Task: estimate the MACE-MPA-0+D3(BJ) (machine-learned potential) result for a sheet of 1T-SnSe2 (P-3m1) (3 layers).
Answer: cleavage energy 0.39 J/m^2

Task: estimate the PET-MAD-S 1.6+D3(BJ) (machine-learned potential) result for a sheet of rhombohedral BiSbSeTe₂ (R3m) (2 layers thick).
Answer: cleavage energy 0.36 J/m^2

Task: estimate the rVV10 result for a sheet of orthorhombic ordered W₀.₅Mo₀.₅Te₂ (Pmma) (number of layers: 1).
Answer: cleavage energy 0.46 J/m^2

Task: estimate the PET-MAD-S 1.6+D3(BJ) (machine-learned potential) result for a sheet of In4Te2SeS (Pm) (1 layer).
Answer: cleavage energy 0.30 J/m^2

Task: estimate the SevenNet-0+D3(BJ) (machine-learned potential) result for a sheet of monoclinic MoSe₂ (P2₁/m) (2 layers thick) (remark: doubtful).
Answer: cleavage energy 0.54 J/m^2

Task: estimate the PBE+D3(BJ) result for a sheet of hexagonal InTe (P6₃/mmc) (number of layers: 1).
Answer: cleavage energy 0.30 J/m^2

Q: What does DFT (LDA) give for a sheet of rhombohedral Pt₃Se₄S₂ (R3) (2 layers thick)?
A: The cleavage energy is 0.39 J/m^2.

Task: estimate the vdW-DF-C09 result for a sheet of α-GeS (3 layers thick).
Answer: cleavage energy 0.67 J/m^2

Task: estimate the PBE+D3(BJ) result for a sheet of monoclinic ordered HfS₀.₅SeTe₀.₅ (Pm) (3 layers thick).
Answer: cleavage energy 0.43 J/m^2

Task: estimate the PBE+D3(BJ) result for a sheet of monoclinic ordered Hf₀.₅Ti₀.₅SSe (Pm) (2 layers thick).
Answer: cleavage energy 0.48 J/m^2

Q: What does rev-vdW-DF2 give for a sheet of 2H-WS₂ (number of layers: 1)?
A: The cleavage energy is 0.37 J/m^2.

Q: What does rev-vdW-DF2 give for a sheet of monoclinic ordered GeS₀.₅Se₀.₅ (P2₁/m) (3 layers thick) (remark: doubtful)?
A: The cleavage energy is 0.47 J/m^2.